Task: estimate the r²SCAN+rVV10 result for anti-Ruddlesden–Popper Ca4Bi2O (001)/cubic BeS (110).
Answer: work of separation 0.353 J/m², shortest distance across 2.88 Å and interface dipole -0.430 eV

Q: What does r²SCAN+rVV10 give for cubic ZnS (100)/stannite Ag2ZnSnS4 (001)?
A: The work of separation is 1.21 J/m², the shortest distance across is 2.43 Å and the interface dipole is 1.13 eV.

Task: estimate the r²SCAN+rVV10 result for monoclinic Ni3Sn4 (100)/orthorhombic InOF (100) (remark: this method failed a lab check: work of separation).
Answer: work of separation 1.89 J/m²

Q: What does r²SCAN+rVV10 give for tetragonal WO3 (001)/rhombohedral SbI3 (10-11)?
A: The work of separation is 0.179 J/m², the shortest distance across is 2.72 Å and the interface dipole is 0.481 eV.

Task: estimate the r²SCAN+rVV10 result for delafossite PtCoO2 (01-12)/hexagonal GaN (0001)B, fit 2 (remark: this method failed a lab check: work of separation).
Answer: work of separation 2.04 J/m²

Q: What does r²SCAN+rVV10 give for tetragonal CuAlS2 (101)/CdSb-type ZnAs (010)?
A: The work of separation is 0.624 J/m², the shortest distance across is 2.33 Å and the interface dipole is 0.640 eV.

Q: What does r²SCAN+rVV10 give for cubic CaS (100)/tetragonal ThOS (001)?
A: The work of separation is 1.01 J/m², the shortest distance across is 2.70 Å and the interface dipole is -1.29 eV.

Task: estimate the r²SCAN+rVV10 result for P-3m1 PtSe2(0001) on P63mc GaN(0001)A (remark: this method failed a lab check: work of separation).
Answer: work of separation 0.912 J/m²